DFT results

Calculations on HfZr2S2Te4 in Cm with r²SCAN+D3(BJ) yield a shortest distance from Zr to its first shell of neighbours of 2.540 Å and a longest distance from Zr to its first shell of neighbours of 2.914 Å.